According to PBEsol, monoclinic ScInGa2N4 [No. 12] has a volume of 10.6 Å³/atom. According to PBEsol, trigonal Ga3PBi2 [No. 156] has an energy of formation of 0.01 eV/atom. According to LDA, monoclinic NaGaAs [No. 12] (remark: doubtful: the gap is so narrow that the bands may be crossed or inverted) has a computed smallest direct gap of 0.362 eV. According to PBEsol, rhombohedral SrB2HfO6 [No. 167] (on the lattice of BaB2HfO6) has a static permittivity of 13.6.